- Sr2CrO2Cl2 (I4/mmm): HSE06 (remark: not the ground state) calculated band gap 3.5 eV